Simulation summary

diffusion of the Cu vacancy along the coincidence interface of Al-terminated θ-CuAl2(001) with TiN(001), matched at 1:4 surface cells, rotated by 0°, TiN strained by 0.3% and 0.3%; DFT (PBEsol) (remark: the same calculation in r2SCAN missed its lab check; an idealized interface); segregation energy from the same defect in bulk CuAl2 (negative if bound) 0.07 eV
diffusion of the Cu vacancy along the metastable form of the coincidence interface of Al-terminated θ-CuAl2(001) with Ta-terminated WC-type TaN(0001), 3:15 lattice match, 15° rotation, strains of 0.1% and -3.7% in TaN; DFT (PBEsol) (remark: the same calculation in r2SCAN missed its lab check; an idealized interface; the clean interface may be only metastable); segregation energy from the same defect in bulk CuAl2 (negative if bound) -0.91 eV
diffusion of the Al vacancy along the (112)[1-10] symmetric tilt grain boundary in θ-CuAl2; DFT (r2SCAN) (remark: not checked against measurements); segregation energy from the same defect in bulk CuAl2 (negative if bound) -1.24 eV